First-principles data

| formula | symmetry | method | result |
|---|---|---|---|
| C$_{8}$H$_{14}$N$_{4}$O | P-1 | r²SCAN+rVV10 | formation energy from the elements -0.14 eV/atom |
| Rb$_{3}$NaIr$_{2}$O$_{9}$ | P6$_{3}$/mmc | r2SCAN meta-GGA | plasma frequency 0.54 eV; √⟨v_F²⟩ 0.57 ×10⁵ m/s; figure of merit ρ$_{0λ}$ 101 ×10⁻¹⁶ Ω m²; minimum plasma frequency 0.35 eV; largest intraband plasma frequency 0.62 eV; resistivity–mean free path product along the best axis 80.9 ×10⁻¹⁶ Ω m² |
| CaAcRhZn | Amm2 | r2SCAN meta-GGA | interband ε$_{2}$ at 0.5 eV 70; interband ε$_{2}$ at 0.75 eV 46; interband ε$_{2}$ at 1 eV 28; interband ε$_{2}$ at 1.25 eV 28; interband ε$_{2}$ at 1.5 eV 24; interband ε$_{2}$ at 2 eV 17 |
| In$_{6}$SnBi$_{2}$ | C2/m | r²SCAN+rVV10 | plasma frequency 5.94 eV; √⟨v_F²⟩ 9.04 ×10⁵ m/s; figure of merit ρ$_{0λ}$ 13.6 ×10⁻¹⁶ Ω m²; minimum plasma frequency 5.11 eV; largest intraband plasma frequency 6.41 eV; resistivity–mean free path product along the best axis 12.0 ×10⁻¹⁶ Ω m² |
| SrPtAuIn2 | P4/nmm | r2SCAN meta-GGA | Pt–In nearest-neighbor distance 2.62 angstrom; Au–In nearest-neighbor distance 2.77 angstrom; Sr–Au nearest-neighbor distance 3.53 angstrom |
| double perovskite NaBa$_{2}$OsO$_{6}$ | - | r2SCAN meta-GGA | interband ε$_{2}$ at 3 eV 8.0; interband ε$_{2}$ at 5 eV 0.56 |
| BaZrAs$_{2}$ | R3m | r²SCAN+rVV10 | free-carrier plasma energy without interband screening 1.91 eV; lowest principal unscreened plasma frequency 1.48 eV; lowest plasmon energy 0.48 eV; width of the transparent region above the plasmon frequency 0.07 eV; solar absorptance at zero transmittance 61 %; visible transmittance T$_{vis}$ at a film thickness of 10 nm 51 % |
| Rb$_{2}$TlMn$_{2}$F$_{7}$ | I4/mmm | r²SCAN+U | average electron effective mass 0.75 m_0 |